DFT results

crystal  space group  case  theory  result  measured
diindium triselenide  Cm  no spin  r2SCAN+rVV10  density ρ 5.61 g/cm3; cohesive energy (E_coh) 3.32 eV atom⁻¹  In2Se3 (phase not stated): density = 5.67 g/cm³ (300 K), cohesive energy = 3.05 eV per atom (heats of formation)
MnHf3Se7  Pnma  -  r2SCAN+rVV10  density ρ 7.13 g/cm3; energy relative to the most stable decomposition products 9 meV per atom; cohesive energy (E_coh) 5.28 eV atom⁻¹  -
PaOF3  R-3c  -  r2SCAN+rVV10  density ρ 8.15 g/cm3; energy relative to the most stable decomposition products 15 meV per atom; cohesive energy (E_coh) 6.49 eV atom⁻¹  -
lutetium trifluoride  Pnma  -  r²SCAN  density ρ 8.31 g/cm3; energy relative to the most stable decomposition products -1005 meV per atom; cohesive energy (E_coh) 6.13 eV atom⁻¹  density = 8.33 g/cm³
titanium trialuminide  I4/mmm  -  r²SCAN  density ρ 3.44 g/cm3; energy relative to the most stable decomposition products -68 meV per atom; cohesive energy (E_coh) 4.31 eV atom⁻¹; electronic DOS g(E_F) 0.31 per eV per atom  TiAl3 (D0_22, I4/mmm): density = 3.369 g/cm³
CaNi4Zn8  I4/mmm  -  r²SCAN  density ρ 7.37 g/cm3; energy relative to the most stable decomposition products 9 meV per atom; cohesive energy (E_coh) 2.77 eV atom⁻¹; electronic DOS g(E_F) 0.42 per eV per atom  -
Lu3TaO7  P-1  -  r²SCAN  density ρ 9.92 g/cm3; energy relative to the most stable decomposition products 19 meV per atom; cohesive energy (E_coh) 7.37 eV atom⁻¹  -
CuAlSiSe4  I-4  -  r²SCAN  density ρ 4.43 g/cm3; energy relative to the most stable decomposition products 9 meV per atom; cohesive energy (E_coh) 3.83 eV atom⁻¹  CuAlSiSe4 (tetragonal): density = 4.23 g/cm³
TiMoCo2Si2  Pmn21  -  r2SCAN+rVV10  density ρ 7.08 g/cm3; energy relative to the most stable decomposition products -19 meV per atom; cohesive energy (E_coh) 5.72 eV atom⁻¹; electronic DOS g(E_F) 0.37 per eV per atom  -
Cs4Ta3VN8  P-4  -  r²SCAN  density ρ 6.23 g/cm3; energy relative to the most stable decomposition products 10 meV per atom; cohesive energy (E_coh) 5.43 eV atom⁻¹  -
Mg11CdZn12O24  P-3m1  -  r2SCAN+rVV10  density ρ 5.58 g/cm3; energy relative to the most stable decomposition products 54 meV per atom; cohesive energy (E_coh) 4.50 eV atom⁻¹  -
Ti2AlB6  C2/m  -  r²SCAN  density ρ 4.08 g/cm3; energy relative to the most stable decomposition products 32 meV per atom; cohesive energy (E_coh) 6.29 eV atom⁻¹; electronic DOS g(E_F) 0.25 per eV per atom  -
MoRuB8  Pmma  -  r²SCAN  density ρ 5.86 g/cm3; energy relative to the most stable decomposition products 39 meV per atom; cohesive energy (E_coh) 6.33 eV atom⁻¹; electronic DOS g(E_F) 0.20 per eV per atom  -
Cs2Cd3S4  Ibam  -  r2SCAN+rVV10  density ρ 4.67 g/cm3; energy relative to the most stable decomposition products -43 meV per atom; cohesive energy (E_coh) 3.06 eV atom⁻¹  -
Ba4Nd2Cu5TaO14  Pmm2  -  r²SCAN  density ρ 6.98 g/cm3; energy relative to the most stable decomposition products 42 meV per atom; electronic DOS g(E_F) 0.12 per eV per atom  -
Zr2InC  Cmcm  -  r²SCAN  density ρ 7.15 g/cm3; energy relative to the most stable decomposition products 71 meV per atom; cohesive energy (E_coh) 6.10 eV atom⁻¹; electronic DOS g(E_F) 0.27 per eV per atom  Zr2InC (P63/mmc): density = 7.1 g/cm³ (theoretical density from lattice parameters)
strontium dicarbide  Pa-3  -  r²SCAN  density ρ 3.16 g/cm3; cohesive energy (E_coh) 5.78 eV atom⁻¹  SrC2 (tetragonal, I4/mmm): density = 3.2 g/cm³
K3ZnH5  I4/mcm  -  r²SCAN  density ρ 2.01 g/cm3; energy relative to the most stable decomposition products -1 meV per atom; cohesive energy (E_coh) 2.06 eV atom⁻¹  -
Be8BCl3F16  P2  -  r²SCAN  density ρ 1.63 g/cm3; energy relative to the most stable decomposition products 20 meV per atom; cohesive energy (E_coh) 5.09 eV atom⁻¹  -
GaAlS3  P321  -  r2SCAN+rVV10  density ρ 3.12 g/cm3; energy relative to the most stable decomposition products 32 meV per atom; cohesive energy (E_coh) 4.21 eV atom⁻¹  -
RaCd30S31  R-3  -  r²SCAN  density ρ 5.93 g/cm3; energy relative to the most stable decomposition products 95 meV per atom; cohesive energy (E_coh) 2.78 eV atom⁻¹  -
Nb3Ir5  Fmm2  -  r²SCAN  density ρ 16.72 g/cm3; energy relative to the most stable decomposition products 0 meV per atom; cohesive energy (E_coh) 7.50 eV atom⁻¹; electronic DOS g(E_F) 0.37 per eV per atom  -
YHf2VO8  I-42m  -  r²SCAN  density ρ 7.47 g/cm3; energy relative to the most stable decomposition products 76 meV per atom; cohesive energy (E_coh) 7.16 eV atom⁻¹  -
Pt3Ge  R-3  -  r²SCAN  density ρ 16.97 g/cm3; energy relative to the most stable decomposition products 131 meV per atom; cohesive energy (E_coh) 5.42 eV atom⁻¹; electronic DOS g(E_F) 0.60 per eV per atom  -